DFT results

1. Ag4CdGe2S7 [Cc], point defect Zn_Ge (site 2 of 2), substituted fraction x = 1/4: DFT-PBEsol energy of substitution 0.62 eV
2. PbRuTeO6 [P312], (11-20) surface, film thickness 7.9 Å: DFT (r2SCAN) maximum local spin moment 1.220 μB
3. CaCu4P2 [P42/mnm]: BLYP (remark: doubtful: it includes the strain energy of another functional's geometry) E_form -0.38 eV atom⁻¹
4. Li5ReO6 [C2/m], point defect Ni_Li (site 1 of 3), substituted fraction x = 1/20: r²SCAN+rVV10 total spin magnetic moment of the cell 1 μB, maximum local spin moment 1.618 μB
5. Pt3Ni [I4/mmm], (100) surface, film thickness 5.7 Å: hybrid DFT (HSE06) (remark: doubtful: it includes the strain energy of another functional's geometry) surface formation energy 1.89 J/m^2
6. CoNi2Sn4 [C2/m], (001) surface, film thickness 10.0 Å: DFT (LDA) density of states N(E) averaged over approximately E_F ± 0.2 eV 0.608 states/eV per atom
7. Ba2Zn7Al [P-4m2], point defect Au_Zn (site 4 of 5), 14.3% Au-doped: DFT (LDA) density of states N(E) averaged over approximately E_F ± 0.4 eV 0.600 states/eV per atom
8. Sc4GeS2 [P2_1/m], point defect Al_Ge, substituted fraction x = 1/4: MACE-MPA-0 (machine-learned potential) energy of substitution 1.21 eV
9. ordered PdGe0.5Si0.5 [P2_1], (100) surface, film thickness 9.8 Å: r²SCAN+rVV10 (remark: doubtful: it includes the strain energy of another functional's geometry) surface formation energy 0.92 J/m^2
10. SnMoTe4 [P-6m2], neutral Sn vacancy, 24-atom cell: DFT (r2SCAN) density of states N(E) averaged over approximately E_F ± 0.4 eV 0.371 states/eV per atom
11. NaMg2AlS4 [I-42m], (100) surface, film thickness 9.0 Å: DFT-PBEsol ionization potential 6.12 eV
12. Zr3Rh2PdAlIn2 [Amm2]: DFT (r2SCAN) bulk elastic modulus 138 GPa
13. Sc3Ru2Al [P4/mmm]: DFT (r2SCAN) density of states N(E) averaged over approximately E_F ± 0.4 eV 0.468 states/eV per atom
14. ordered Pt2Al1.5In1.5 [Cm]: DFT (r2SCAN) mean bond length at the In site for 6-fold coordination 2.803 Å, mean bond length at the Al site for 6-fold coordination 2.668 Å
15. AgHg2BSe4 [I-4]: TASK orientationally averaged effective hole mass (harmonic average) 0.139 mₑ
16. Ti3Sb [I4/mmm], point defect Va_Ti^0 (site 2 of 2), 36-atom host supercell: PBEsol+DMFT highest long-lived on-site d-electron moment in the paramagnetic (PM) phase 0.588 μB, largest instantaneous d-shell moment m_inst 1.758 μB
17. Cu5S4 [I-42m], point defect Va_Cu^0 (site 1 of 3), 36-atom cell, Cu-rich growth conditions: DFT (r2SCAN) (remark: doubtful: it includes the strain energy of another functional's geometry) E_f 0.15 eV
18. In4Ga2PAs5 [Pmm2], neutral As vacancy (site 4 of 5), 24-atom cell, from the pure elements: DFT-PBEsol E_f 2.04 eV
19. LaZnSi [P-6m2]: GAM density of states N(E) averaged over approximately E_F ± 0.2 eV 0.856 states/eV per atom, mean carrier speed at the Fermi energy 2.956 10⁵ m/s
20. Ag5Cu4 [P31m]: DFT-PBEsol density of states N(E) averaged over approximately E_F ± 0.4 eV 0.258 states/eV per atom
21. CoNi3 [R-3m], (10-10) surface, 6.4 Å film: DFT (r2SCAN) mean nearest-neighbour distance 2.392 Å, distance between the top and bottom atomic planes of the slab 5.444 Å, minimum distance between any two atoms 2.361 Å
22. Ba4GeP [P4/mmm], As substituting for P, 1 in 4: AM05 (remark: doubtful: it includes the strain energy of another functional's geometry) energy of substitution -0.19 eV
23. WFePt2 [P4/mmm]: r²SCAN+rVV10 density of states N(E) averaged over approximately E_F ± 0.2 eV 0.480 states/eV per atom, mean carrier speed at the Fermi energy 5.351 10⁵ m/s, spin polarization around the Fermi energy -27.55 %, maximum local spin moment 3.288 μB
24. Rb2NaLaF6 [I4/m], (100) surface, film thickness 12.7 Å: hybrid DFT (HSE06) calculated E_gap 6.56 eV